Simulation summary

La2Pd2S5 in P21/m | r2SCAN+rVV10 | density 5.47 g/cm³ | energy above competing phases 157 meV/atom | cohesive energy 5.10 eV/atom | states at Fermi level 0.37 per eV per atom